| crystal | system | method | remark | result |
|---|---|---|---|---|
| solid C8H18Cl2N2Sb2 (SMILES CC(C)(C)[N]1[Sb]2([Cl])=[Sb]1([Cl])[N]2C(C)(C)C) | crystalline molecular solid, P21/c symmetry, primitive-cell Z = 12 | PBE0-D4//rev-vdW-DF2 | the same calculation in rev-vdW-DF2 missed its lab check on differences between like compounds; the crystal's bond lengths may be wrong, to judge by measurements; the molecule's bonding changes as it leaves the crystal; the crystal's structure is less sure, from a coarse mesh | energy of sublimation in the static-lattice approximation 99.9 kJ/mol; approximate solid-to-gas enthalpy change at 298 K (static energy change − 2RT) 94.9 kJ/mol; D4 contribution to ΔE_sub (static) 119.6 kJ/mol |
| the sublimation Mn2(C7H12N3)2(C5H5)2(s) → Mn2(C7H12N3)2(C5H5)2(g) (C7H12N3 has SMILES C1CN=C2[N-]CCCN2C1) | molecular crystal, space group P-1, 1 formula unit per primitive cell | r2SCAN-D4//rev-vdW-DF2 | the same calculation in rev-vdW-DF2 missed its lab check on differences between like compounds; the crystal's bond lengths may be wrong, to judge by measurements | energy of sublimation in the static-lattice approximation 172.5 kJ/mol; molar enthalpy of sublimation at T = 298 K 166.6 kJ/mol; D4 contribution to ΔE_sub (static) 103.4 kJ/mol |